Computed values

methylated a-SiO₂ slab modeling SiOCH, bearing 2.8 Si-CH₃ groups and 1.4 OH groups per nm², reaction C3H9Si* + H2 → C3H10Si + H* at a full inhibitor layer of (diethylamino)trimethylsilane (bound by SiMe3(NEt2) + H* → SiC3H9* + C4H11N; 0.7 per nm²), 1.45 nm² supercell; r2SCAN+rVV10 (remark: one patch of a glass that a learned potential made; the slab may have a lower form); d_TS(Si–H) of the bond formed in the reaction 1.74 Å; d_TS(H–O) of the bond formed in the reaction 1.30 Å; interatomic H–H distance at the TS for a bond that breaks 0.93 Å; d_TS(Si–O) of the bond cleaved in the reaction 2.08 Å; lower limit on the imaginary-mode wavenumber at the TS 937 cm-1; zero-point energy of the transition state less that of the separated reactants 0.10 eV